First-principles data

We ran rVV10 on Li₂ReI₆ (No. 162) (remark: not the ground state; doubtful) and found that its electron effective mass is 0.87 m_e. When K₂AlInSb₂ (No. 8) is calculated with TPSSh, the computed band gap is 0.8 eV.